DFT results

## CsLiMnS₂ (space group I-4m2, No. 119)
r2SCAN results
energy separation to the next valence band of the same spin: 0.55 eV

## Cs₄MnAs₂Cl₁₂ (space group R-3m, No. 166)
r2SCAN+U+rVV10 results
energy separation to the next valence band of the same spin: 0.15 eV

## LiTlOsCl₆ (space group P-31c, No. 163)
r2SCAN+rVV10 results
energy separation to the next valence band of the same spin: 0.43 eV

## Ag₂TiF₇ (space group C2/c, No. 15)
r2SCAN results
energy separation to the next valence band of the same spin: 0.19 eV

## Mg₃₀MnVO₃₂ (space group P4/mmm, No. 123)
r2SCAN+U results
energy separation to the next valence band of the same spin: 0.00 eV
energy separation between the spin-up and spin-down valence-band maxima: 1.02 eV

## FrFeSe2 (space group C2/c)
r2SCAN+rVV10 results
energy separation to the next valence band of the same spin: 0.10 eV

## CeSeBr (space group P21/c)
r2SCAN+rVV10 results
energy separation to the next valence band of the same spin: 0.00 eV
energy separation between the spin-up and spin-down valence-band maxima: 1.15 eV

## Na₂Ni₂PaS₄ (space group C2/m, No. 12)
r2SCAN results
energy separation to the next valence band of the same spin: 0.01 eV

## SrCu₂O₃ (space group Cmmm, No. 65)
r2SCAN results
energy separation to the next valence band of the same spin: 0.00 eV

## orthorhombic BiCrO₃
r2SCAN+U results
energy separation to the next valence band of the same spin: 0.00 eV

## MgNiGe₂O₆ (space group C2/c, No. 15)
r2SCAN+U results
energy separation to the next valence band of the same spin: 0.06 eV

## K₂MnSn₃O₈ (space group R3m, No. 160)
r2SCAN+U results
energy separation to the next valence band of the same spin: 0.13 eV

## Cu₃Zn₃Te₂O₁₂ (space group I2₁3, No. 199)
r2SCAN results
energy separation to the next valence band of the same spin: 0.00 eV

## KLiMn(CO₃)(PO₄) (space group P2₁, No. 4)
r2SCAN+U results
energy separation to the next valence band of the same spin: 0.00 eV

## BiMnO₄ (space group P2/c, No. 13)
r2SCAN+U results
energy separation to the next valence band of the same spin: 0.00 eV

## KGaPaCl₆ (space group P-31c, No. 163)
r2SCAN+rVV10 results
energy separation to the next valence band of the same spin: 0.00 eV
energy separation between the spin-up and spin-down valence-band maxima: 1.92 eV